Simulation summary

A Si_B-V_B pair in cubic BN (lowest-energy configuration for each charge state) was studied in HSE (remark: not checked against measurements), where its relaxation volume (charge 0) equals 7.7 Å³, its slope of the formation energy with tensile biaxial strain in the (001) plane (charge 0, minimum over orientations) equals -338 meV/%, its slope of the formation energy with tensile biaxial strain in the (001) plane (charge 0, maximum over orientations) equals -227 meV/%, its slope of the formation energy with tensile strain under uniaxial stress along [110] (charge 0, minimum over orientations) equals -182 meV/% and its slope of the formation energy with tensile strain under uniaxial stress along [110] (charge 0, maximum over orientations) equals -111 meV/%. A B_Al-Mg_Al pair in wurtzite AlN (charge 0, spin 1/2, about Cs symmetry, nucleus: B with 3 N at 1.47 to 1.54 Å, part of the defect, 2.77 Å from the atom with the most spin) was studied in HSE (remark: in a test radical the isotropic part was over 25% off the all-electron value), where its principal ¹¹B hyperfine value (smallest in size) equals -0.88 MHz, its principal ¹¹B hyperfine value (middle in size) equals -1.05 MHz, its principal ¹¹B hyperfine value (largest in size) equals 1.05 MHz and its core-polarization part of the isotropic ¹¹B hyperfine coupling equals 0.85 MHz. Cᵢ in diamond-cubic Ge (at the measured lattice, charge +1, spin 1/2, about C2v symmetry, nucleus: Ge with 4 Ge at 2.44 to 2.45 Å, 7.31 Å from the atom with the most spin, mean of 4 alike) was studied in DD-PBE0 on HSE06 geometries, where its net spin on the atom (in its Voronoi cell) equals 0.005 electrons. Within ωB97M-V//r2SCAN+rVV10, the ligand transfer Cl* + Hdmae → dmae* + HCl (dmae = 2-dimethylaminoethoxide), which hands dmae to a top Hf atom (originally bonded to 4 O and 3 Cl) on chlorinated monoclinic HfO2(-111), with 9.2 Cl per nm² (1.31 nm² cell) (remark: not checked against measurements; a far lower form of the product probably exists; includes the strain of a crowded layer) is found to have a reaction energy (from the separated reactants to the separated products) of -0.82 eV, a reaction energy (from the separated reactants to the adsorbed products, before desorption) of -1.13 eV and a desorption energy of the gaseous product of 0.31 eV. A Si atom (in C3H10NSi; bonded to N and 3 C) of reacted SiMe3(NHSiMe3) (split into C3H9Si (on Si) and C3H10NSi (on Si)) on pristine NiSi(010) in the Pnma setting with b as the smallest lattice parameter (coverage = 0.44/nm2) was studied in r2SCAN ΔSCF on r2SCAN+rVV10 geometries (remark: its lab check passed, but had no case like this; the thin slab distorts; the surface is metastable, as it has a lower form; other products may be lower), where its core-level Si 2p3/2 binding energy (from the Fermi level, calibrated to one measured line) equals 100.42 eV, its core-level Si 2p3/2 binding-energy shift (relative to the substrate's own line) equals 0.85 eV, its initial-state part of the Si 2p3/2 shift (relative to the substrate's own line) equals -0.96 eV and its final-state (screening) part of the Si 2p3/2 shift (relative to the substrate's own line) equals 1.81 eV. Within HSE06 on r2SCAN geometries, silicon replacing gallium at the arsenic core of the Lomer edge dislocation in GaAs in F4̄3m, cubic (Burgers vector 1/2⟨110⟩, line along ⟨110⟩, glide plane (001), core structure: 5/7 ring, one defect per 16.0 Å of line) (remark: not checked against measurements; the crystal between the cell's cores is strongly sheared) is found to have a most stable charge state (at the core, Fermi level 47% of the way up the gap) of 1 e and a most stable charge state (in the bulk, Fermi level 47% of the way up the gap) of 1 e. Within ωB97M-V/SMD//B3LYP-D4 with 12 explicit outer waters, the [Bi(NH₂OH)(OH)(H₂O)₅]2+ cation in aqueous media (capped octahedral, singlet, ligand bound by 1 amine N, protonated at O on N; ligand, in any protonation state: hydroxylamine) is found to have a total intrinsic atomic orbital charge on the outer waters of 0.41 e. Within LAK with a full core hole on r2SCAN geometries, an O atom (neighbours Ga at 1.83 Å (which has 5 O), In at 2.08 Å (6 O), In at 2.12 Å (5 O)) in a-InGaZnO₄ cooled at a rate of 3 × 10¹² K/s (quenched sample no. 5, free of defects, convolved with a 1 eV broadening function, energies calibrated on the observed peak of ZnO) (remark: not checked against measurements; a learned potential made the glass) is found to have a peak cross-section of the O K-edge absorption (1st of 3 peaks) of 0.81 Mb, a peak cross-section of the O K-edge absorption (2nd of 3 peaks) of 0.86 Mb and a peak cross-section of the O K-edge absorption (3rd of 3 peaks) of 0.79 Mb. N substituting for O near the a-Al₂O₃/a-InGa₃Zn₂O₈ interface (site in the amorphous Al₂O₃ film, 0.7 Å off interface 1, CN = 3 (Al)) was studied in r²SCAN (remark: one site in one model; the glass itself may hold the carrier; includes a wider rearrangement of the stack; not converged with the cell's size; the same calculation in HSE06 missed its lab check), where its transition level above valence band of amorphous InGa3Zn2O8 (+1/0) equals 0.94 eV. Within harmonic transition-state theory on r2SCAN+rVV10//rev-vdW-DF2, the reaction SiCl4* → SiCl3* + Cl* on Si-terminated MnP-type RhSi(011) (axes b < a < c) precovered with 10.1 F per nm² (1.58 nm² cell) (remark: the same calculation in rev-vdW-DF2 missed its lab check on clean surfaces' barriers; the surface itself rearranges; the layer rearranges into a lower form than its reference; the layer has a lower arrangement that the search missed; the saddle has no imaginary mode on a rigid slab; counts from the reactant's rearranged layer; the top may be too high, as its layer is in a higher form than the reactant's; may include a further rebuilding of the surface; the saddle is mainly another motion than the bond's breaking; may be too fast, as any rise to the separated fragments isn't counted) is found to have a log10 of the forward rate constant in s⁻¹ (200 °C) of -12.1, a log10 of the forward rate constant in s⁻¹ (300 °C) of -7.9 and a log10 of the forward rate constant in s⁻¹ (400 °C) of -5.0. Mn in solid solution in HfC in Fm3̄m, cubic (chemical-potential range limited by precipitation of the pure elements or by vacancies forming spontaneously, without other compounds as competing phases) was studied in r²SCAN (remark: not checked against measurements), where its equilibrium activation energy of diffusion as an interstitial, from its most stable site (Hf-rich) equals 5.11 eV and its equilibrium activation energy of diffusion as an interstitial, from its most stable site (C-rich) equals 6.55 eV. Pd_Ti in rutile TiO₂ in P4₂/mnm, tetragonal (charge -2, spin 1, about D2h symmetry, nucleus: O with 2 Ti at 1.86 Å and 1 Pd at 2.10 Å, 2.1 Å from the atom with the most spin, mean of 2 alike) was studied in r2SCAN on HSE06 geometries, where its quadrupole coupling eQVzz/h of ¹⁷O equals -2.93 MHz and its net spin on the atom (in its Voronoi cell) equals 0.051 electrons. gaseous LuS (name: lutetium monosulfide) was studied in G0W0@ωB97X-D3(BJ)//ωB97X-D3(BJ) (remark: not checked against measurements), where its binding energy of occupied level 7 (counted from the highest, with levels of like energy grouped) equals 18.4 eV, its binding energy of occupied level 8 (counted from the highest, with levels of like energy grouped) equals 36.3 eV and its binding energy of occupied level 9 (counted from the highest, with levels of like energy grouped) equals 36.7 eV. initially bare rutile GeO2(110), after replacing 2.8 O per nm² by S (1.07 nm² slab cell) was studied in HSE06//r2SCAN+rVV10 (remark: sensitive to the slab's thickness), where its highest occupied level of the slab's upper half (relative to vacuum) equals -7.64 eV and its lowest unoccupied level of the slab's upper half (relative to vacuum) equals -5.53 eV. Ga on Al's site next to Mg on Al's site in alpha-Al2O3 in R-3c (charge +2, spin 3/2, about C1 symmetry, nucleus: Al with 6 O at 1.83 to 2.00 Å, 2.0 Å from the atom with the most spin) was studied in PBEsol on HSE06 geometries, where its quadrupole coupling eQVzz/h of ²⁷Al equals 5.23 MHz and its net spin on the atom (in its Voronoi cell) equals -0.012 electrons. monolayer AlInSe₂Te in the α-In₂Se₃ structure (bottom to top: Se-Al-Te-In-Se) (reversed polarity (4-fold metal at top), cell clamped to the polar one (4-fold metal at bottom)) was studied in DFT-LDA (remark: not checked against measurements; the polar form is unstable), where its valence band maximum relative to the vacuum above equals -4.853 eV and its conduction band minimum relative to the vacuum above equals -4.336 eV. Within DD-RSH-CAM, Sr_Hf in HfZrO₄ in P2₁, monoclinic (ordered alloy) is found to have a transition level above valence band (0/-2) of 1.92 eV and a transition level below conduction band (0/-2) of 4.80 eV. Sr on Zr's site next to Ta on Zr's site in monoclinic ZrO2 in P21/c (charge -2, spin 1/2, about C1 symmetry) was studied in DD-PBE0 on HSE06 geometries, where its net spin on all the O atoms equals 0.25 electrons, its net spin on all the Sr atoms equals 0.00 electrons, its net spin on all the Ta atoms equals 0.62 electrons and its net spin on all the Zr atoms equals 0.13 electrons. SiHCl adsorbed on Rh(100) was studied in r2SCAN+rVV10//rev-vdW-DF2 (remark: the same calculation in rev-vdW-DF2 missed its lab check), where its formation energy (against SiH4(g), HCl(g) and H2(g)) equals -3.15 eV. Within DD-PBE0 on HSE06 geometries, Sr_Ga in wurtzite GaN in P6₃mc, hexagonal (charge 0, spin 1/2, about Cs symmetry, nucleus: Ga with 4 N at 1.94 to 2.00 Å, 4.94 Å from the atom with the most spin) is found to have a quadrupole coupling eQVzz/h of ⁶⁹Ga of 9.99 MHz and a net spin on the atom (in its Voronoi cell) of 0.000 electrons. the dissociation of adsorbed HCOOH into adsorbed HCOO and H on Ru(0001) with 1.9 preadsorbed Cp ligands per nm² (slab cell with a surface area of 1.59 nm²) was studied in harmonic transition-state theory on optB88-vdW//rev-vdW-DF2 (remark: the same calculation in rev-vdW-DF2 missed its lab check on clean surfaces' barriers; any barrier to entering the layer is left out), where its log10 of the reaction probability per collision from the gas (300 °C, if the layer doesn't block it) equals 0.0. Within RPBE, Ta on Al sites at the (211) twin boundary in θ-CuAl₂ (solute concentration at the boundary of 1 atom/0.74 nm²) (remark: not checked against measurements) is found to have a Rice-Wang change in the work of separation per solute atom (negative if embrittling) (solute at its most stable site on either fracture surface) of 0.56 eV. Within r2SCAN molecular dynamics, a recoiling S atom in WS2 (2H polytype, bonded to 3 W, 150-atom cell at 0 K, at r2SCAN+rVV10's lattice, kicked along [-1 0.24 0.76 0.03], 38° from pointing at a bonded neighbour, on a line that passes 0.9 Å from the S atom 3.0 Å ahead, one trajectory after a recoil of 20.6 eV) is found to have a time of the highest potential energy of 61.5 fs, a distance of the struck atom from its site (at the highest potential energy) of 3.74 Å, a closest S-S approach in the cell of 1.69 Å, a closest S-W approach in the cell of 1.78 Å and a closest W-W approach in the cell of 2.78 Å. the gas-phase abstraction ScCp2Cl + SiCl3 → ScCp2 + SiCl4 was studied in r2SCAN-D4//ωB97X-D3(BJ) (remark: the same calculation in ωB97M-V missed its lab check on transition metals' reaction enthalpies), where its reaction enthalpy at 298 K equals 45.0 kJ/mol. Within r2SCAN+rVV10, the band of the Si-N stretch of NH2 bonded to Si (mixed with the motion of the slab's own bonds; 7 modes per cell) at the reacting site before the step N-H* + MoF6 → N-MoF5* + HF on β-Si3N4(0001) with 6.0 NH2 and 6.0 NH per nm² (1.5 nm² cell) (remark: not checked against measurements; other bonds also changed, which the equation doesn't show) is found to have an infrared intensity (per cell, field normal to the surface) of 160 km/mol. The band of the symmetric Mo-O stretch of O bonded to Al and Mo (one mode per cell) at the reacting site after the step MoO2Cl2 → MoO2Cl* + Cl* on bare aluminum (111) substrate (1.1 nm² per periodic cell) was studied in GGA-PBEsol (remark: not checked against measurements; the product may have lower forms), where its infrared intensity (per cell, field normal to the surface) equals 8.0 km/mol. Within r²SCAN, an O atom (bonded to 3 Ga; to 2 Ga and 1 Zn without the defect; 2.67 Å from the defect) at interstitial H (charge -1; as H on metal; nearest metals Ga at 1.5 Å, Zn at 2.2 Å, Ga at 2.7 Å, Ga at 3.0 Å and Ga at 3.3 Å) in amorphous Ga-Zn oxide (Ga:Zn = 5:1) (remark: not checked against measurements; a learned potential made the glass; usually not the lowest form at this charge; includes a lasting rearrangement of the glass; without the cell's charged background, about 0.2 eV higher per unit of positive charge; with the core hole its sign may differ) is found to have an initial-state O 1s binding-energy shift (relative to its element's mean in the defect-free film) of -0.68 eV and an initial-state O 1s binding-energy shift (relative to the same atom without the defect) of -0.29 eV. The removal of one surface atom as H2O(g) on (0001)-oriented α-quartz SiO₂ taken from a bare surface of siloxane bridges to a loading of 2.8 adsorbed HF per nm² (1.44 nm² slab cell) was studied in HSE06//r2SCAN+rVV10 (remark: not checked against measurements; a rebuilt layer, which a real surface needn't reach; an upper bound), where its removal energy (at the easiest site found, with any ligands taken from the surface) equals 1.87 eV. An O atom (bonded to 3 Ga at 1.79 to 1.99 Å) (the higher in coupling of 2 such) in Ga₂O₃ (amorphous) (pristine, quenched model 6) was studied in HSE06 on r2SCAN geometries (remark: such values missed their lab check; a learned potential made the glass), where its quadrupole coupling C_Q of ¹⁷O equals 5.83 MHz. An O atom (of a hydroxyl; neighbours Ga at 1.89 Å (which has 4 O), Zn at 2.01 Å (4 O), Zn at 2.25 Å (4 O); H at 1.011 Å; 1.01 Å from the defect) at interstitial H (charge +1; as a hydroxyl; nearest metals Ga at 2.3 Å, Zn at 2.4 Å, Zn at 2.5 Å, Ga at 2.7 Å and Ga at 2.8 Å) in amorphous gallium zinc oxide with an atomic Ga:Zn ratio of 1:1 was studied in HSE06 on r2SCAN geometries (remark: such values missed their lab check; a learned potential made the glass; the sign means little, as η is near 1), where its quadrupole coupling C_Q of ¹⁷O equals 4.44 MHz and its field-gradient asymmetry η equals 0.72. Within PBE0-D3(BJ) on r2SCAN+rVV10 geometries, the reaction Si-O + NH3 → Si-NH2 + H-O of one molecule with one Si-O bond in amorphous phase of Y₂Si₂O₇ (at one 1.65 Å bond selected for low product energy, attacked Si coordinated by 4 O, leaving O by 1 Si and 2 Y, its other bonds at 92° and 122° to the breaking bond) (remark: barely checked against measurements; a learned potential made the glass; other bonds change too; probably about 0.2 eV too low, to judge by coupled cluster on molecules; the search is unsure in glasses with a metal; includes the molecule's move from another atom, where it may react more easily) is found to have an activation barrier (from the molecule's lowest state beside the bond) of 1.00 eV. Within rev-vdW-DF2, an ordered monolayer of the silanetriol C8H20O3Si (O-H* + R-Si(OH)3 → O-Si(OH)2R* + H2O, R = octyl) on hydroxylated rutile SnO2(110), with 4.7 terminal OH and 4.7 bridging OH per nm² (Γ = 4.66 molecules nm⁻², 2/cell) (remark: this kind of calculation missed its lab check; sensitive to the slab's thickness; the silanes aren't cross-linked) is found to have a monolayer thickness (from the uncoated surface's top atom to the molecules', not counting H) of 11.3 Å.